DFT results

Calculations on a top Cu atom (originally bonded to 4 Cl) carrying 2 dmae (the surface has 2 Cl fewer; dmae = 2-dimethylaminoethoxide) on CuCl2(001) (surface unit cell of 1.67 nm²) with r2SCAN+rVV10 (remark: a ligand is more a radical than an anion; a lower magnetic state may exist; a state may be metastable; its electronic state is in doubt) yield a Bader charge of the Cu atom of 1.09 e, a total Bader charge of the ligands of -0.75 e, an outward displacement of the Cu atom of 0.01 Å, a length of the Cu atom's shortest bond to the surface of 2.30 Å and a number of the Cu atom's remaining bonds to the surface of 2.